Calculated properties

According to PET-OMAD-S+D3(BJ) (machine-learned potential), BaSrMgH6 (P3m1) has an average volume per atom of 12 Å³ per atom. According to PET-OMat-S (machine-learned potential), Pt2Pd8MgInGe2 (I4/mmm) has an average volume per atom of 16 Å³ per atom. At the GGA-PBEsol level, Ga2SbAs (Cm) shows an average volume per atom of 26 Å³ per atom. According to GGA-PBEsol, Sc4Co3Ge (P4/mmm) has an average volume per atom of 16 Å³ per atom. According to r²SCAN, Ni2PtAuBi6 (Pm) has an average volume per atom of 24 Å³ per atom. According to AM05, Pb4SeS3 (Cmmm) has an average volume per atom of 27 Å³ per atom. At the r²SCAN level, Sc3PdGa2 (P4/mmm) shows an average volume per atom of 18 Å³ per atom. At the GGA-PBEsol level, Sr4SiGe3F4 (Pm) shows an average volume per atom of 20 Å³ per atom. According to GGA-PBEsol, WFe2Ni (I-4m2) has an average volume per atom of 12 Å³ per atom. At the PET-OMat-S (machine-learned potential) level, CoFePdNi (P2/m) shows an average volume per atom of 12 Å³ per atom. According to HSE, Sc4AsTe3Se (Cm) has an average volume per atom of 25 Å³ per atom. At the r²SCAN level, Mg3Y3Ir2Au (P-62m) shows an average volume per atom of 21 Å³ per atom. According to r²SCAN, Pd4AgO8 (C2/m) has an average volume per atom of 14 Å³ per atom. At the SevenNet-0 (machine-learned potential) level, ScIn2GaO6 (R3) shows an average volume per atom of 12 Å³ per atom. According to PET-OMat-S (machine-learned potential), Ti2PtAgAl2 (P-6m2) has an average volume per atom of 16 Å³ per atom. According to GGA-PBEsol, Na2AgCl3 (I4/mmm) has an average volume per atom of 21 Å³ per atom. At the GGA-PBEsol level, Ca2Zn3In (Cm) shows an average volume per atom of 22 Å³ per atom. At the r²SCAN level, Ta5W (Cmmm) shows an average volume per atom of 18 Å³ per atom. At the GGA-PBEsol level, Fe3Pt4Ni2 (C2/m) shows an average volume per atom of 13 Å³ per atom. According to rVV10, V2Sn3S10 (C2/m) has an average volume per atom of 21 Å³ per atom. At the MACE-MPA-0 (machine-learned potential) level, La4Ir3RhAu2 (Cm) shows an average volume per atom of 24 Å³ per atom. At the r²SCAN level, Co3Si (Pm-3m) shows an average volume per atom of 11 Å³ per atom. According to r²SCAN, La2SeS (P4/mmm) has an average volume per atom of 27 Å³ per atom. According to GGA-PBEsol, Zr4Ga2Se3S5 (Cm) has an average volume per atom of 23 Å³ per atom. According to GGA-PBEsol, Li3Lu3Se5S (Cm) has an average volume per atom of 21 Å³ per atom. At the MACE-MPA-0 (machine-learned potential) level, Cd2Hg2ZnSe3S2 (Cm) shows an average volume per atom of 27 Å³ per atom. According to r²SCAN, NiCu3Ru5 (Imm2) has an average volume per atom of 13 Å³ per atom. According to EAM (force field), Co2NiPt7Cu6 (P1) has an average volume per atom of 13 Å³ per atom. At the GGA-PBEsol level, ZnCdSn2As4 (P1) shows an average volume per atom of 26 Å³ per atom. According to MACE-MPA-0 (machine-learned potential), GdYPd6In (P3m1) has an average volume per atom of 19 Å³ per atom. According to PET-OMat-S (machine-learned potential), RbSc5Te4Se4 (Cm) has an average volume per atom of 29 Å³ per atom. At the r²SCAN level, Ti2AgAu3 (Imma) shows an average volume per atom of 17 Å³ per atom.